Compound & Symmetry & System & Method & Remark & ²⁷Al Fermi contact coupling A$_{iso}$ [MHz] & ²⁷Al dipolar hyperfine coupling b (A$_{∥}$ = a$_{iso}$ + 2b) [MHz] \\
\hline
AlN & - & $\mathrm{N_{i}}$ defect, charge -2, spin 1/2, about Cs symmetry, nucleus: Al with 5 N at 1.92 to 2.06 Å, 1.97 Å from the atom with the most spin & DD-PBE0 on HSE06 geometries & this charge is never the stable one; the isotropic part lacks core polarization & 7.29 & 4.96 \\
alpha-Al2O3 & R-3c & interstitial W, charge +1, spin 1/2, about Ci symmetry, nucleus: Al with 6 O at 1.83 to 1.98 Å, 3.69 Å from the atom with the most spin, mean of 2 alike & DD-PBE0 on HSE06 geometries & the isotropic part lacks core polarization & 3.31 & 0.55 \\